Calculated properties

trigonal Ni₂In₂Bi (#156), substitutional Si impurity at the Bi site (Si(Bi)), site fraction 1/6
functional: HSE06
electronic DOS in a window of about ±0.4 eV centered on the Fermi energy: 0.340 states/eV per atom

orthorhombic NbW₃S₆Se₂ (#44), substitutional Mo impurity at the W site (Mo(W)) (next to 6 S), site fraction 1/6
functional: HSEsol
electronic DOS in a window of about ±0.4 eV centered on the Fermi energy: 0.192 states/eV per atom

orthorhombic V₇Al (#65), neutral vanadium vacancy (Vac(V)) (next to 2 Al and 6 V), 32-site supercell
functional: GAM
electronic DOS in a window of about ±0.4 eV centered on the Fermi energy: 1.341 states/eV per atom

orthorhombic In₃Sn₅ (#47), neutral Sn vacancy (V(Sn)) (site 2 of 4), 32-site supercell
functional: BEEF-vdW
electronic DOS in a window of about ±0.4 eV centered on the Fermi energy: 0.533 states/eV per atom

tetragonal YGaAl₂ (#123), neutral Ga vacancy (V(Ga)), 32-site supercell
functional: r2SCAN+SOC
electronic DOS in a window of about ±0.4 eV centered on the Fermi energy: 0.354 states/eV per atom

tetragonal LaRuIn₅ (#123)
functional: HISS
electronic DOS in a window of about ±0.4 eV centered on the Fermi energy: 0.333 states/eV per atom

orthorhombic Pd₂Cu₃Ga₈ (#65), substitutional Si impurity at the Ga site (Si(Ga)) (next to 4 Cu, 4 Ga and 2 Pd), site fraction 1/16
functional: HSE06
electronic DOS in a window of about ±0.4 eV centered on the Fermi energy: 0.258 states/eV per atom

orthorhombic Sr₃Rh₈B₆ (#69), substitutional Ga impurity at the B site (Ga(B)) (5-fold site), site fraction 1/12
functional: r2SCAN
electronic DOS in a window of about ±0.4 eV centered on the Fermi energy: 0.270 states/eV per atom

L12 Ni3Fe (Pm-3m), V substituting for Ni, 1 in 24
functional: r2SCAN
remark: doubtful
electronic DOS in a window of about ±0.4 eV centered on the Fermi energy: 0.621 states/eV per atom
DOS spin polarization near E_F: -56.05 %
total magnetic moment per cell: 38.52 Bohr magnetons
largest local magnetic moment (spin contribution): 3.191 Bohr magnetons

orthorhombic Sr₂Zn₇Al (#21), substitutional Na impurity at the Sr site (Na(Sr)), site fraction 1/6
functional: HSE06
electronic DOS in a window of about ±0.4 eV centered on the Fermi energy: 0.398 states/eV per atom

rhombohedral Fe₃Te₄ (#148), substitutional Cl impurity at the Te site (Cl(Te)) (3-fold site), site fraction 1/16
functional: GAM
electronic DOS in a window of about ±0.4 eV centered on the Fermi energy: 0.842 states/eV per atom
DOS spin polarization near E_F: -22.32 %
total magnetic moment per cell: 29.71 Bohr magnetons
largest local magnetic moment (spin contribution): 2.754 Bohr magnetons

tetragonal ZrTiAs (#139)
functional: LDA
electronic DOS in a window of about ±0.4 eV centered on the Fermi energy: 0.632 states/eV per atom